{"compound": "K2CeMgTe4", "space_group": "P2/m", "method": "r2SCAN+rVV10", "NN Mg–Te separation [Å]": 3.02, "NN Ce–Te separation [Å]": 3.06, "NN K–Te separation [Å]": 3.45}
{"compound": "FePdCu", "space_group": "P21/m", "method": "r²SCAN", "dNN(Cu–Cu) [Å]": 2.55, "NN Fe–Pd separation [Å]": 2.57}
{"compound": "Cs2AgAuH6", "space_group": "I4/mmm", "method": "r²SCAN", "NN Au–H separation [Å]": 1.64, "NN Ag–H separation [Å]": 1.69, "NN Cs–H separation [Å]": 3.22}
{"compound": "TbTmS2Br2", "space_group": "Pmm2", "method": "r2SCAN+rVV10", "NN Tm–S separation [Å]": 2.69, "NN Tb–S separation [Å]": 2.70, "NN Tm–Br separation [Å]": 2.77, "NN Tb–Br separation [Å]": 2.81}
{"compound": "TlPbPS4", "space_group": "Pnma", "method": "r2SCAN+rVV10", "NN P–S separation [Å]": 2.04, "NN Pb–S separation [Å]": 2.87, "NN Tl–S separation [Å]": 3.20}
{"compound": "Fe2Pd8Sn", "space_group": "C2/m", "method": "r²SCAN", "NN Fe–Pd separation [Å]": 2.60, "NN Pd–Sn separation [Å]": 2.69}
{"compound": "CaNi2In", "space_group": "Pmma", "method": "r²SCAN", "dNN(Ni–Ni) [Å]": 2.46, "NN Ni–In separation [Å]": 2.63, "NN Ca–Ni separation [Å]": 2.70}
{"compound": "PtZnSn", "space_group": "F-43m", "method": "r²SCAN", "NN Pt–Sn separation [Å]": 2.67, "NN Pt–Zn separation [Å]": 2.67}
{"compound": "CaPt2Zn", "space_group": "R-3m", "method": "r²SCAN", "NN Pt–Zn separation [Å]": 2.56, "NN Ca–Pt separation [Å]": 3.09, "NN Ca–Zn separation [Å]": 3.20}
{"compound": "MgHf2Rh4Zn", "space_group": "R-3m", "method": "r²SCAN", "NN Hf–Rh separation [Å]": 2.68, "NN Rh–Zn separation [Å]": 2.71, "NN Mg–Rh separation [Å]": 2.72}
{"compound": "C32H16GeI2N8", "space_group": "P-1", "method": "r2SCAN+rVV10", "NN C–H separation [Å]": 1.08, "NN C–N separation [Å]": 1.32, "dNN(C–C) [Å]": 1.39, "NN Ge–N separation [Å]": 1.96, "NN Ge–I separation [Å]": 2.70}
{"compound": "Ca2RuAl3", "space_group": "R-3m", "method": "r²SCAN", "NN Ru–Al separation [Å]": 2.72, "NN Ca–Al separation [Å]": 3.15}
{"compound": "TlInGaBr3", "space_group": "P21/m", "method": "r2SCAN+rVV10", "NN Ga–Br separation [Å]": 2.62, "NN In–Br separation [Å]": 3.02, "NN Tl–Br separation [Å]": 3.23}
{"compound": "Tl2CuCoF6", "space_group": "I4/mmm", "method": "r2SCAN+U", "NN Cu–F separation [Å]": 1.89, "NN Co–F separation [Å]": 2.04, "NN Tl–F separation [Å]": 2.90}
{"compound": "KLi2AcCl6", "space_group": "R3", "method": "r2SCAN+rVV10", "NN Li–Cl separation [Å]": 2.48, "NN Ac–Cl separation [Å]": 2.90, "NN K–Cl separation [Å]": 3.01}
{"compound": "Ba3Al2As4", "space_group": "C2/c", "method": "r2SCAN+rVV10", "NN Al–As separation [Å]": 2.49, "NN Ba–As separation [Å]": 3.23}